First-principles data

Q: What does WC give for Cu2 Pt2 Zn1 (R-3m)?
A: The density of states within about 0.2 eV of the Fermi level is 0.443 states/eV per atom.

Task: estimate the PBEsol result for FeGe2SeTe2 (C2/m).
Answer: formation energy 0.04 eV per atom

Task: estimate the PET-OMat-S (machine-learned potential) result for Co2 Fe1 N1 Pd1 (P4/mmm).
Answer: shear modulus (Hill average) 82.24 GPa, Young's modulus (Hill average) 216.8 GPa, elastic constant C11 340.3 GPa, elastic constant C12 141.4 GPa, elastic constant C13 125.0 GPa and elastic constant C33 323.3 GPa

Task: estimate the LDA result for Ga1 Ni6 Ta1 (P4/mmm) (remark: doubtful: it includes the strain energy of another functional's geometry).
Answer: formation energy -0.40 eV per atom

Q: What does HSE06 give for NbSn2S3Se3 (R3)?
A: The density of states within about 0.2 eV of the Fermi level is 0.177 states/eV per atom.

Task: estimate the HSE06 result for Mg3 Rh4 Ti1 (P4/mmm) (remark: doubtful: it includes the strain energy of another functional's geometry).
Answer: formation energy -0.85 eV per atom

Q: What does LDA+U give for Au1 Cu3 Dy1 In1 (R3m) (remark: doubtful)?
A: The density of states within about 0.2 eV of the Fermi level is 0.102 states/eV per atom.

Task: estimate the LDA result for Bi2 Ge3 Te6 (R-3m) (shear strain of +5.4% between the [1-100] and [0001] directions).
Answer: hole mass (harmonic mean over directions) 0.057 m_e, energy relative to the unstrained cell 7.581 meV/atom and shear stress 0.665 GPa

Task: estimate the PBEsol result for Mg1 Ni6 Sc1 Ti4 (I4/mmm) (-2.4% uniaxial deformation along [110]).
Answer: density of states within about 0.4 eV of the Fermi level 1.049 states/eV per atom, energy relative to the unstrained cell 2.314 meV/atom and uniaxial stress, positive in tension -2.184 GPa

Q: What does SevenNet-l3i5 (machine-learned potential) give for Ag3 Se4 V1 (Imm2) (remark: doubtful: it relaxed to a cell whose proportions differ from the given one's by over 8%)?
A: The volume is 27.1 Å³ per atom.

Task: estimate the HSE06 result for Al1 V3 W2 (P4/mmm).
Answer: bulk modulus 221 GPa

Q: What does HSE06 give for Ga2 O6 Sn1 Zn1 (R3) (ε = +3% along [11-20], all other strain components zero)?
A: The calculated band gap is 3.46 eV.